Q: What does ωB97X-D3(BJ) give for the transition structure for formation of In(C2H5)3 and Zn(C2H5)F via gas-phase ligand exchange of In(C2H5)2F with Zn(C2H5)2 (singlet path)?
A: The incipient Zn–F bond distance is 1.86 Å and the Mayer's bond order for the nascent zinc-fluorine bond is 0.60.

Task: estimate the ωB97X-D3(BJ) result for the product adduct in the gas-phase ligand-exchange reaction of WO(C2H5)F3 with Zn(C2H5)2 to give WO(C2H5)2F2 and Zn(C2H5)F (singlet).
Answer: r_Zn–F (bond formed during the reaction) 1.96 Å and zinc-fluorine bond order from Mayer analysis for the bond that the reaction forms 0.39

Task: estimate the ωB97X-D3(BJ) result for the transition state of the gas-phase ligand exchange Nb(C2H5)F4 + Zn(C2H5)2 → Nb(C2H5)2F3 + Zn(C2H5)F (singlet path).
Answer: incipient Zn–F bond distance 2.20 Å and Mayer's bond order for the nascent zinc-fluorine bond 0.17